Calculated properties

HSE06+BSE run on orthorhombic BrF₅ (Cmc2₁, #36) finished: binding energy of the lowest direct exciton = 3.389 eV, energy of the lowest bright exciton = 2.366 eV
HSE06+BSE run on rhombohedral Mg₂YPO₆ (R3, #146) finished: binding energy of the lowest direct exciton = 1.210 eV, energy of the lowest bright exciton = 6.122 eV, refractive index at 589 nm with excitons = 1.856
G0W0+BSE run on CdZrSi2O7 (C2), -3% uniaxial strain along [100] finished: binding energy of the lowest direct exciton = 0.604 eV, energy of the lowest bright exciton = 5.959 eV, refractive index at 589 nm with excitons = 1.837
G0W0+BSE run on tetragonal SrYF₅ (P4/mmm, #123), using the SrLaF₅ cell parameters finished: binding energy of the lowest direct exciton = 1.475 eV, energy of the lowest bright exciton = 7.598 eV, refractive index at 589 nm with excitons = 1.613
HSE06+BSE run on CaBNO5 (P3121) finished: binding energy of the lowest direct exciton = 1.474 eV, refractive index at 589 nm with excitons = 1.873
HSE06+BSE run on monoclinic C₁₀H₆Ga₂F₄N₄ (C2/m, #12) finished: binding energy of the lowest direct exciton = 1.457 eV, energy of the lowest bright exciton = 3.605 eV, refractive index at 589 nm with excitons = 1.797
HSE06+BSE run on cubic ZnO₂ (Pa-3, #205), +1.5% [111] uniaxial strain finished: binding energy of the lowest direct exciton = 1.093 eV, energy of the lowest bright exciton = 3.478 eV, refractive index at 589 nm with excitons = 1.914
HSE06+BSE run on rhombohedral MgSnCl₆ (R-3, #148) finished: binding energy of the lowest direct exciton = 1.203 eV, energy of the lowest bright exciton = 2.737 eV